Computed values

monoclinic Ag2Al3La2 (C2/m, monoclinic), Zn incorporated on the Al sublattice (Zn(Al)) (5-fold site), sublattice concentration 1/12 by r²SCAN -> N(E) within ~0.4 eV of E_F 0.602 states/eV per atom
monoclinic Ru2V5 (C2/m, monoclinic) by r²SCAN -> N(E) within ~0.2 eV of E_F 0.621 states/eV per atom
cubic Fe4MoTa (F-43m, cubic), neutral Mo vacancy (V(Mo)), 24-site supercell, all Δμ = 0 relative to the elemental phases by r²SCAN (remark: doubtful) -> formation energy E_f 2.96 eV
L12-ordered AgCu3, (111) face, film 4.3 angstroms in thickness by HSE (remark: doubtful) -> work function 4.68 eV